Relaxed structures from a DFT study of Hf(NEtMe)4 adsorbed on bare TiN(111), ending in Ti

They can include metastable forms and reference structures, such as a clean host or a free molecule. Learned potentials proposed many of the starting structures, and made any amorphous part.

A slab (C12H32HfN61O19Ti76, net moment 11.8 μB), relaxed in r2SCAN+rVV10 with the first 76 atoms held:
201
Lattice="13.0203 0 0 -6.5102 11.2759 0 0 0 32" pbc="T T F"
O 1.713 0.198 5
O 6.853 0.791 5
O 11.992 1.385 5
O 4.112 1.978 5
O 9.251 2.572 5
O 1.371 3.165 5
O 6.51 3.759 5
O -1.371 4.352 5
O 3.769 4.946 5
O 8.909 5.539 5
O 1.028 6.133 5
O 6.168 6.726 5
O -1.713 7.319 5
O 3.426 7.913 5
O -4.454 8.506 5
O 0.685 9.1 5
O 5.825 9.693 5
O -2.056 10.287 5
O 3.084 10.88 5
Ti 3.426 0.396 5.95
Ti 8.566 0.989 5.95
Ti 0.685 1.583 5.95
Ti 5.825 2.176 5.95
Ti 10.964 2.769 5.95
Ti 3.084 3.363 5.95
Ti 8.223 3.957 5.95
Ti 0.343 4.55 5.95
Ti 5.482 5.143 5.95
Ti -2.398 5.737 5.95
Ti 2.741 6.33 5.95
Ti 7.881 6.924 5.95
Ti 0 7.517 5.95
Ti 5.14 8.111 5.95
Ti -2.741 8.704 5.95
Ti 2.398 9.298 5.95
Ti -5.482 9.891 5.95
Ti -0.343 10.485 5.95
Ti 4.797 11.078 5.95
N 0 0 7.17
N 5.14 0.594 7.17
N 10.279 1.187 7.17
N 2.398 1.78 7.17
N 7.538 2.374 7.17
N -0.343 2.967 7.17
N 4.797 3.561 7.17
N 9.937 4.154 7.17
N 2.056 4.748 7.17
N 7.195 5.341 7.17
N -0.685 5.935 7.17
N 4.454 6.528 7.17
N -3.426 7.122 7.17
N 1.713 7.715 7.17
N 6.853 8.309 7.17
N -1.028 8.902 7.17
N 4.112 9.495 7.17
N -3.769 10.089 7.17
N 1.371 10.682 7.17
Ti 1.713 0.198 8.389
Ti 6.853 0.791 8.389
Ti 11.992 1.385 8.389
Ti 4.112 1.978 8.389
Ti 9.251 2.572 8.389
Ti 1.371 3.165 8.389
Ti 6.51 3.759 8.389
Ti -1.371 4.352 8.389
Ti 3.769 4.946 8.389
Ti 8.909 5.539 8.389
Ti 1.028 6.133 8.389
Ti 6.168 6.726 8.389
Ti -1.713 7.319 8.389
Ti 3.426 7.913 8.389
Ti -4.454 8.506 8.389
Ti 0.685 9.1 8.389
Ti 5.825 9.693 8.389
Ti -2.056 10.287 8.389
Ti 3.084 10.88 8.389
N 3.426 0.395 9.622
N 8.571 0.991 9.629
N 0.679 1.584 9.629
N 5.83 2.175 9.624
N 10.963 2.769 9.632
N 3.084 3.364 9.62
N 8.228 3.954 9.632
N 0.339 4.551 9.626
N 5.484 5.146 9.621
N -2.4 5.735 9.63
N 2.739 6.331 9.621
N 7.881 6.925 9.624
N -0.002 7.515 9.624
N 5.138 8.117 9.626
N -2.743 8.702 9.625
N 2.401 9.304 9.63
N -5.485 9.894 9.627
N -0.34 10.484 9.625
N 4.793 11.084 9.63
Ti 5.142 0.592 10.862
Ti 10.276 1.189 10.897
Ti 2.397 1.78 10.851
Ti 7.536 2.367 10.871
Ti -0.349 2.984 10.874
Ti 4.802 3.564 10.854
Ti 9.949 4.159 10.879
Ti 2.053 4.747 10.861
Ti 7.197 5.341 10.859
Ti -0.69 5.928 10.878
Ti 4.453 6.533 10.858
Ti -3.428 7.119 10.87
Ti 1.712 7.72 10.854
Ti 6.85 8.314 10.867
Ti -1.029 8.903 10.86
Ti 4.122 9.505 10.874
Ti -3.773 10.09 10.863
Ti 1.366 10.696 10.872
Ti 6.5 11.268 10.871
N 1.711 0.196 12.067
N 6.853 0.789 12.105
N 11.991 1.388 12.078
N 4.112 1.978 12.061
N 9.257 2.573 12.08
N 1.375 3.166 12.064
N 6.509 3.759 12.073
N -1.364 4.359 12.136
N 3.77 4.947 12.069
N 8.904 5.537 12.078
N 1.028 6.134 12.075
N 6.165 6.728 12.07
N -1.715 7.316 12.083
N 3.425 7.918 12.067
N -4.457 8.507 12.08
N 0.685 9.101 12.066
N 5.817 9.7 12.113
N -2.061 10.283 12.075
N 3.082 10.89 12.094
Ti 3.427 0.403 13.196
Ti 0.703 1.582 13.164
Ti 5.804 2.179 13.192
Ti 3.096 3.353 13.183
Ti 8.214 3.95 13.186
Ti 0.383 4.555 13.233
Ti 5.476 5.149 13.195
Ti -2.422 5.761 13.234
Ti 2.746 6.335 13.193
Ti 7.87 6.926 13.199
Ti 0.005 7.524 13.194
Ti 5.136 8.09 13.203
Ti -2.741 8.698 13.208
Ti 2.39 9.286 13.176
Ti -5.468 9.886 13.21
Ti -0.36 10.46 13.196
Ti 8.577 1.01 13.293
Ti 10.977 2.755 13.277
Ti 4.781 11.113 13.302
H 1.03 3.713 15.05
H 9.529 4.701 15.248
H 6.169 1.876 15.388
H 7.591 3.934 15.392
H -1.873 5.448 15.404
N -1.898 3.303 15.475
H 3.496 9.312 15.458
H 6.954 9.913 15.458
N 5.007 10.78 15.527
H 0.422 0.42 15.618
N 8.098 0.95 15.557
H 0.082 5.19 15.603
H 5.135 8.671 15.557
H 0.11 10.678 15.643
C -2.516 4.595 15.742
H 1.782 10.103 15.666
Hf 10.241 1.309 15.783
C 0.434 4.186 15.877
C 4.464 9.474 15.948
C 6.418 10.78 15.919
C 7.076 1.894 16.046
C 1.132 10.907 16.013
H -0.277 2.223 16.275
C -0.679 3.246 16.305
C 7.514 3.313 16.302
H 1.186 4.325 16.655
H -2.676 4.789 16.814
H 8.457 3.353 16.851
H 6.754 3.829 16.895
H 6.662 1.5 16.984
H 6.575 10.641 16.997
H 1.071 10.851 17.111
H -0.954 3.454 17.348
C 4.285 9.233 17.442
H 3.851 8.242 17.589
N 10.192 1.332 17.892
H 3.617 9.981 17.872
H 12.266 0.935 17.997
H 5.233 9.265 17.982
H 8.143 1.445 18.239
C 11.416 1.13 18.651
C 9.071 1.463 18.808
H 9.159 3.62 19.044
H 11.326 0.265 19.328
H 11.688 1.996 19.269
H 9.037 0.586 19.479
C 9.086 2.727 19.67
H 8.168 2.796 20.258
H 9.924 2.737 20.368

A slab (C12H32HfN61O19Ti76, net moment 11.1 μB), relaxed in r2SCAN+rVV10 with the first 76 atoms held:
201
Lattice="13.0203 0 0 -6.5102 11.2759 0 0 0 32" pbc="T T F"
O 1.713 0.198 5
O 6.853 0.791 5
O 11.992 1.385 5
O 4.112 1.978 5
O 9.251 2.572 5
O 1.371 3.165 5
O 6.51 3.759 5
O -1.371 4.352 5
O 3.769 4.946 5
O 8.909 5.539 5
O 1.028 6.133 5
O 6.168 6.726 5
O -1.713 7.319 5
O 3.426 7.913 5
O -4.454 8.506 5
O 0.685 9.1 5
O 5.825 9.693 5
O -2.056 10.287 5
O 3.084 10.88 5
Ti 3.426 0.396 5.95
Ti 8.566 0.989 5.95
Ti 0.685 1.583 5.95
Ti 5.825 2.176 5.95
Ti 10.964 2.769 5.95
Ti 3.084 3.363 5.95
Ti 8.223 3.957 5.95
Ti 0.343 4.55 5.95
Ti 5.482 5.143 5.95
Ti -2.398 5.737 5.95
Ti 2.741 6.33 5.95
Ti 7.881 6.924 5.95
Ti 0 7.517 5.95
Ti 5.14 8.111 5.95
Ti -2.741 8.704 5.95
Ti 2.398 9.298 5.95
Ti -5.482 9.891 5.95
Ti -0.343 10.485 5.95
Ti 4.797 11.078 5.95
N 0 0 7.17
N 5.14 0.594 7.17
N 10.279 1.187 7.17
N 2.398 1.78 7.17
N 7.538 2.374 7.17
N -0.343 2.967 7.17
N 4.797 3.561 7.17
N 9.937 4.154 7.17
N 2.056 4.748 7.17
N 7.195 5.341 7.17
N -0.685 5.935 7.17
N 4.454 6.528 7.17
N -3.426 7.122 7.17
N 1.713 7.715 7.17
N 6.853 8.309 7.17
N -1.028 8.902 7.17
N 4.112 9.495 7.17
N -3.769 10.089 7.17
N 1.371 10.682 7.17
Ti 1.713 0.198 8.389
Ti 6.853 0.791 8.389
Ti 11.992 1.385 8.389
Ti 4.112 1.978 8.389
Ti 9.251 2.572 8.389
Ti 1.371 3.165 8.389
Ti 6.51 3.759 8.389
Ti -1.371 4.352 8.389
Ti 3.769 4.946 8.389
Ti 8.909 5.539 8.389
Ti 1.028 6.133 8.389
Ti 6.168 6.726 8.389
Ti -1.713 7.319 8.389
Ti 3.426 7.913 8.389
Ti -4.454 8.506 8.389
Ti 0.685 9.1 8.389
Ti 5.825 9.693 8.389
Ti -2.056 10.287 8.389
Ti 3.084 10.88 8.389
N 3.424 0.395 9.623
N 8.562 0.992 9.62
N 0.688 1.586 9.621
N 5.818 2.181 9.628
N 10.966 2.771 9.619
N 3.089 3.365 9.629
N 8.219 3.962 9.622
N 0.343 4.553 9.621
N 5.481 5.146 9.636
N -2.401 5.743 9.627
N 2.748 6.332 9.625
N 7.881 6.923 9.636
N -0.001 7.519 9.622
N 5.142 8.108 9.633
N -2.744 8.7 9.63
N 2.401 9.3 9.625
N -5.483 9.886 9.623
N -0.346 10.484 9.624
N 4.795 11.074 9.621
Ti -0.002 0.003 10.85
Ti 10.272 1.19 10.85
Ti 5.137 0.591 10.858
Ti 2.401 1.784 10.866
Ti 7.528 2.379 10.855
Ti -0.342 2.97 10.854
Ti 4.801 3.579 10.893
Ti 9.94 4.163 10.854
Ti 2.06 4.747 10.861
Ti 7.192 5.332 10.876
Ti -0.686 5.937 10.863
Ti 4.45 6.537 10.882
Ti -3.437 7.122 10.891
Ti 1.716 7.721 10.855
Ti 6.861 8.314 10.878
Ti -1.028 8.905 10.866
Ti 4.119 9.484 10.877
Ti -3.773 10.081 10.864
Ti 1.365 10.688 10.858
N 1.712 0.203 12.062
N 6.848 0.789 12.072
N 11.991 1.389 12.057
N 4.109 1.982 12.079
N 9.254 2.57 12.054
N 1.372 3.166 12.073
N 6.497 3.768 12.129
N -1.367 4.348 12.068
N 3.771 4.949 12.106
N 8.915 5.536 12.098
N 1.026 6.133 12.059
N 6.168 6.73 12.08
N -1.716 7.319 12.083
N 3.433 7.92 12.107
N -4.455 8.504 12.133
N 0.678 9.106 12.072
N 5.821 9.694 12.09
N -2.058 10.287 12.075
N 3.078 10.882 12.064
Ti 3.425 0.392 13.19
Ti 8.57 0.996 13.192
Ti 0.679 1.58 13.188
Ti 5.822 2.145 13.199
Ti 10.97 2.757 13.184
Ti 8.237 3.944 13.157
Ti 0.348 4.549 13.186
Ti -2.362 5.71 13.237
Ti 2.73 6.332 13.17
Ti 0.009 7.514 13.188
Ti -2.717 8.724 13.231
Ti 2.373 9.315 13.194
Ti -5.497 9.911 13.176
Ti -0.35 10.488 13.208
Ti 4.784 11.107 13.186
Ti 3.066 3.355 13.251
Ti 5.481 5.185 13.305
Ti 7.875 6.899 13.264
Ti 5.157 8.114 13.294
H 10.142 4.746 15.011
H 2.604 4.202 15.114
H -4.13 9.169 15.122
H 5.754 2.615 15.345
H 7.279 3.572 15.323
H -2.708 8.108 15.393
H 3.648 2.735 15.535
N 8.419 7.109 15.472
H 3.062 7.244 15.46
H 2.774 9.006 15.518
H -5.863 10.312 15.494
H 4.698 10.559 15.459
N 5.513 4.751 15.557
H -1.975 6.257 15.589
N 4.835 8.426 15.556
C -3.774 8.284 15.685
C 6.268 3.525 15.752
Hf 6.281 6.798 15.785
C 3.233 3.69 15.892
C -2.706 5.481 15.854
C 3.431 8.184 15.883
C 5.132 9.764 16.111
H 8.266 5.194 16.336
C 8.978 6.034 16.314
C 4.296 4.657 16.392
C 6.581 10.061 16.398
H 3.844 5.65 16.475
H -2.232 4.857 16.613
H 2.508 3.441 16.67
H -3.718 8.601 16.738
H 6.397 3.261 16.814
H 7.072 9.239 16.927
H 3.254 8.149 16.972
H 4.564 9.889 17.043
H 6.657 10.953 17.025
H 9.062 6.401 17.346
H 4.594 4.373 17.41
N 6.242 6.736 17.897
H 7.014 4.773 18.012
H 5.175 8.496 18.224
C 6.714 5.595 18.662
C 5.675 7.722 18.805
H 7.5 8.839 19.172
H 5.926 5.209 19.33
H 7.581 5.827 19.295
H 4.889 7.249 19.421
C 6.682 8.392 19.741
H 6.197 9.181 20.32
H 7.113 7.684 20.45

A slab (C12H32HfN61O19Ti76, net moment 11.4 μB), relaxed in r2SCAN+rVV10 with the first 76 atoms held:
201
Lattice="13.0203 0 0 -6.5102 11.2759 0 0 0 32" pbc="T T F"
O 1.713 0.198 5
O 6.853 0.791 5
O 11.992 1.385 5
O 4.112 1.978 5
O 9.251 2.572 5
O 1.371 3.165 5
O 6.51 3.759 5
O -1.371 4.352 5
O 3.769 4.946 5
O 8.909 5.539 5
O 1.028 6.133 5
O 6.168 6.726 5
O -1.713 7.319 5
O 3.426 7.913 5
O -4.454 8.506 5
O 0.685 9.1 5
O 5.825 9.693 5
O -2.056 10.287 5
O 3.084 10.88 5
Ti 3.426 0.396 5.95
Ti 8.566 0.989 5.95
Ti 0.685 1.583 5.95
Ti 5.825 2.176 5.95
Ti 10.964 2.769 5.95
Ti 3.084 3.363 5.95
Ti 8.223 3.957 5.95
Ti 0.343 4.55 5.95
Ti 5.482 5.143 5.95
Ti -2.398 5.737 5.95
Ti 2.741 6.33 5.95
Ti 7.881 6.924 5.95
Ti 0 7.517 5.95
Ti 5.14 8.111 5.95
Ti -2.741 8.704 5.95
Ti 2.398 9.298 5.95
Ti -5.482 9.891 5.95
Ti -0.343 10.485 5.95
Ti 4.797 11.078 5.95
N 0 0 7.17
N 5.14 0.594 7.17
N 10.279 1.187 7.17
N 2.398 1.78 7.17
N 7.538 2.374 7.17
N -0.343 2.967 7.17
N 4.797 3.561 7.17
N 9.937 4.154 7.17
N 2.056 4.748 7.17
N 7.195 5.341 7.17
N -0.685 5.935 7.17
N 4.454 6.528 7.17
N -3.426 7.122 7.17
N 1.713 7.715 7.17
N 6.853 8.309 7.17
N -1.028 8.902 7.17
N 4.112 9.495 7.17
N -3.769 10.089 7.17
N 1.371 10.682 7.17
Ti 1.713 0.198 8.389
Ti 6.853 0.791 8.389
Ti 11.992 1.385 8.389
Ti 4.112 1.978 8.389
Ti 9.251 2.572 8.389
Ti 1.371 3.165 8.389
Ti 6.51 3.759 8.389
Ti -1.371 4.352 8.389
Ti 3.769 4.946 8.389
Ti 8.909 5.539 8.389
Ti 1.028 6.133 8.389
Ti 6.168 6.726 8.389
Ti -1.713 7.319 8.389
Ti 3.426 7.913 8.389
Ti -4.454 8.506 8.389
Ti 0.685 9.1 8.389
Ti 5.825 9.693 8.389
Ti -2.056 10.287 8.389
Ti 3.084 10.88 8.389
N 3.422 0.397 9.636
N 8.567 0.991 9.621
N 0.686 1.58 9.635
N 5.82 2.173 9.626
N 10.969 2.772 9.623
N 3.08 3.356 9.628
N 8.223 3.958 9.62
N 0.344 4.546 9.628
N 5.479 5.144 9.622
N -2.396 5.741 9.618
N 2.742 6.33 9.626
N 7.878 6.928 9.624
N 0.005 7.518 9.622
N 5.14 8.113 9.628
N -2.742 8.713 9.623
N 2.399 9.298 9.625
N -5.482 9.893 9.633
N -0.346 10.491 9.627
N 4.799 11.078 9.623
Ti 9.934 4.166 10.849
Ti 13.001 0.001 10.871
Ti 5.121 0.594 10.891
Ti 10.286 1.193 10.855
Ti 2.4 1.778 10.89
Ti 7.535 2.376 10.854
Ti -0.336 2.959 10.879
Ti 4.796 3.566 10.857
Ti 2.051 4.743 10.867
Ti 7.19 5.339 10.856
Ti -0.682 5.934 10.863
Ti 4.457 6.528 10.867
Ti -3.43 7.133 10.852
Ti 1.713 7.719 10.858
Ti 6.852 8.319 10.872
Ti -1.017 8.903 10.856
Ti 4.119 9.494 10.872
Ti -3.768 10.09 10.88
Ti 1.367 10.688 10.857
N 1.709 0.194 12.08
N 6.85 0.793 12.072
N 11.982 1.392 12.122
N 4.104 1.967 12.108
N 9.248 2.581 12.058
N 1.368 3.157 12.101
N 6.513 3.764 12.068
N -1.364 4.361 12.07
N 3.767 4.946 12.069
N 8.908 5.539 12.06
N 1.031 6.136 12.079
N 6.167 6.724 12.077
N -1.707 7.32 12.059
N 3.427 7.914 12.08
N -4.446 8.506 12.094
N 0.691 9.103 12.071
N 5.815 9.695 12.118
N -2.061 10.3 12.104
N 3.076 10.884 12.065
Ti 8.566 0.998 13.188
Ti 5.843 2.196 13.188
Ti 10.927 2.818 13.181
Ti 3.091 3.363 13.188
Ti 8.229 3.957 13.197
Ti 0.357 4.57 13.236
Ti 5.476 5.134 13.196
Ti -2.4 5.746 13.186
Ti 2.751 6.33 13.197
Ti 7.895 6.894 13.178
Ti 0.001 7.527 13.196
Ti 5.122 8.093 13.239
Ti -2.707 8.704 13.176
Ti 2.398 9.298 13.198
Ti -5.469 9.877 13.221
Ti -0.321 10.475 13.209
Ti 4.763 11.09 13.203
Ti 0.676 1.557 13.252
Ti 3.396 0.39 13.379
H 10.885 0.975 14.939
H 1.199 3.771 15.018
H 5.161 9.234 15.079
H 5.958 7.636 15.322
N -0.103 1.58 15.43
H 8.172 7.322 15.376
N 7.273 9.285 15.445
H 6.318 0.09 15.491
H 5.5 10.929 15.498
N 3.569 0.438 15.633
C 11.764 0.712 15.635
H -1.46 3.186 15.58
H -0.019 4.958 15.68
C 5.942 8.696 15.684
Hf 1.444 0.074 15.781
H -3.752 8.637 15.816
H -2.159 9.778 15.798
C 0.49 4 15.862
C -4.782 8.292 15.921
H 4.604 2.296 15.959
C -0.494 2.872 16.037
H 2.862 2.392 16.053
C 3.717 1.743 16.298
C -2.098 10.727 16.343
C -0.63 11.09 16.467
H 11.315 0.809 16.631
H 1.167 4.149 16.705
H -0.062 10.243 16.855
H 8.072 8.008 16.968
H 6.048 0.676 17.116
H -0.728 2.722 17.1
H 4.414 8.287 17.128
C 5.431 8.684 17.117
H 3.766 1.632 17.389
H -2.503 10.564 17.356
H 5.423 9.693 17.536
H 6.046 8.053 17.761
N 1.37 0.121 17.877
H 1.18 2.199 17.903
H -4.525 9.419 18.262
C 1.196 1.366 18.611
C -4.883 10.302 18.792
H 12.068 1.207 18.878
H 2.071 1.542 19.261
H -5.771 9.996 19.362
C -0.064 1.425 19.475
H -4.106 10.572 19.525
H -0.181 2.416 19.918
H -0.024 0.701 20.29

A slab (C12H32HfN61O19Ti76, net moment 4.1 μB), relaxed in r2SCAN+rVV10 with the first 76 atoms held:
201
Lattice="13.0203 0 0 -6.5102 11.2759 0 0 0 32" pbc="T T F"
O 1.713 0.198 5
O 6.853 0.791 5
O 11.992 1.385 5
O 4.112 1.978 5
O 9.251 2.572 5
O 1.371 3.165 5
O 6.51 3.759 5
O -1.371 4.352 5
O 3.769 4.946 5
O 8.909 5.539 5
O 1.028 6.133 5
O 6.168 6.726 5
O -1.713 7.319 5
O 3.426 7.913 5
O -4.454 8.506 5
O 0.685 9.1 5
O 5.825 9.693 5
O -2.056 10.287 5
O 3.084 10.88 5
Ti 3.426 0.396 5.95
Ti 8.566 0.989 5.95
Ti 0.685 1.583 5.95
Ti 5.825 2.176 5.95
Ti 10.964 2.769 5.95
Ti 3.084 3.363 5.95
Ti 8.223 3.957 5.95
Ti 0.343 4.55 5.95
Ti 5.482 5.143 5.95
Ti -2.398 5.737 5.95
Ti 2.741 6.33 5.95
Ti 7.881 6.924 5.95
Ti 0 7.517 5.95
Ti 5.14 8.111 5.95
Ti -2.741 8.704 5.95
Ti 2.398 9.298 5.95
Ti -5.482 9.891 5.95
Ti -0.343 10.485 5.95
Ti 4.797 11.078 5.95
N 0 0 7.17
N 5.14 0.594 7.17
N 10.279 1.187 7.17
N 2.398 1.78 7.17
N 7.538 2.374 7.17
N -0.343 2.967 7.17
N 4.797 3.561 7.17
N 9.937 4.154 7.17
N 2.056 4.748 7.17
N 7.195 5.341 7.17
N -0.685 5.935 7.17
N 4.454 6.528 7.17
N -3.426 7.122 7.17
N 1.713 7.715 7.17
N 6.853 8.309 7.17
N -1.028 8.902 7.17
N 4.112 9.495 7.17
N -3.769 10.089 7.17
N 1.371 10.682 7.17
Ti 1.713 0.198 8.389
Ti 6.853 0.791 8.389
Ti 11.992 1.385 8.389
Ti 4.112 1.978 8.389
Ti 9.251 2.572 8.389
Ti 1.371 3.165 8.389
Ti 6.51 3.759 8.389
Ti -1.371 4.352 8.389
Ti 3.769 4.946 8.389
Ti 8.909 5.539 8.389
Ti 1.028 6.133 8.389
Ti 6.168 6.726 8.389
Ti -1.713 7.319 8.389
Ti 3.426 7.913 8.389
Ti -4.454 8.506 8.389
Ti 0.685 9.1 8.389
Ti 5.825 9.693 8.389
Ti -2.056 10.287 8.389
Ti 3.084 10.88 8.389
N 3.426 0.395 9.628
N 8.567 0.995 9.629
N 0.685 1.584 9.627
N 5.816 2.179 9.632
N 10.967 2.769 9.632
N 3.083 3.367 9.629
N 8.224 3.958 9.624
N 0.345 4.545 9.632
N 5.483 5.142 9.63
N -2.395 5.734 9.627
N 2.74 6.33 9.623
N 7.884 6.923 9.625
N -0.002 7.516 9.625
N 5.136 8.113 9.622
N -2.736 8.698 9.625
N 2.399 9.308 9.622
N -5.48 9.893 9.62
N -0.345 10.487 9.63
N 4.794 11.085 9.626
Ti 1.713 7.731 10.842
Ti 5.134 0.591 10.876
Ti 10.281 1.207 10.891
Ti 2.408 1.791 10.858
Ti 7.526 2.381 10.856
Ti -0.343 2.961 10.878
Ti 4.777 3.569 10.88
Ti 9.926 4.156 10.862
Ti 2.065 4.749 10.864
Ti 7.202 5.338 10.875
Ti -0.685 5.943 10.863
Ti 4.454 6.531 10.86
Ti -3.415 7.111 10.876
Ti 6.854 8.314 10.854
Ti -1.024 8.901 10.867
Ti 4.107 9.511 10.867
Ti -3.752 10.079 10.86
Ti 1.37 10.691 10.867
Ti 6.497 11.273 10.85
N 1.716 0.182 12.014
N 1.029 6.147 12.028
N 6.835 0.794 12.083
N 11.981 1.378 12.117
N 4.087 1.976 12.095
N 9.253 2.571 12.097
N 1.372 3.132 12.104
N 6.493 3.768 12.085
N -1.349 4.352 12.078
N 3.774 4.961 12.081
N 8.919 5.554 12.092
N 6.167 6.726 12.075
N -1.707 7.324 12.083
N 3.423 7.925 12.071
N -4.44 8.504 12.073
N 0.673 9.096 12.091
N 5.823 9.693 12.07
N -2.059 10.283 12.092
N 3.093 10.899 12.064
Ti 3.356 0.407 13.246
Ti 8.534 0.981 13.184
Ti 5.825 2.194 13.197
Ti 8.247 3.951 13.202
Ti 0.427 4.534 13.248
Ti 5.468 5.152 13.199
Ti -2.371 5.702 13.208
Ti 2.705 6.344 13.193
Ti 7.873 6.947 13.196
Ti 0.024 7.463 13.233
Ti 5.144 8.112 13.192
Ti -2.722 8.698 13.198
Ti 2.384 9.3 13.182
Ti -5.473 9.889 13.191
Ti -0.368 10.48 13.209
Ti 4.778 11.057 13.198
Ti 0.676 1.457 13.264
Ti 10.974 2.855 13.297
Ti 3.043 3.389 13.25
H 2.451 1.86 14.107
H 1.738 7.832 14.139
H 7.542 2.382 14.179
C 9.952 4.229 14.82
C 1.363 0.037 14.987
C 1.429 5.651 14.962
H 5.588 10.485 14.973
H 2.459 6.094 15.146
N 1.553 4.206 15.193
H 8.875 4.218 15.152
H -2.724 5.24 15.207
H -5.407 10.265 15.287
H 11.155 0.697 15.402
N 0.249 0.948 15.361
N 10.669 3.145 15.459
C 12.074 0.14 15.639
H 2.277 0.263 15.553
H 0.818 6.169 15.711
Hf -0.234 3.011 15.785
H 9.12 1.774 15.955
H 3.484 4.499 16.025
H 3.471 2.086 16.099
C 2.537 4.032 16.327
C 9.863 2.409 16.464
C 2.818 2.617 16.793
H 1.92 2.01 16.946
H -1.029 5.562 16.867
H 10.531 1.727 16.998
C 5.5 10.831 17.04
H 8.373 3.885 17.07
H 2.135 4.618 17.161
H 6.34 10.155 17.214
H 4.575 10.262 17.156
C 9.177 3.286 17.499
N -0.306 3.767 17.694
H 12.039 0.34 17.801
H 3.321 2.672 17.761
C -0.711 5.153 17.835
H 9.895 3.953 17.977
H 0.115 5.783 18.2
H 8.734 2.651 18.269
H -1.556 5.293 18.522
H 0.6 2.195 18.709
C 0.137 3.163 18.936
H 0.928 3.781 19.395
H 11.271 2.286 19.545
C -0.975 2.935 19.958
H -1.446 3.872 20.258
H -0.575 2.464 20.858
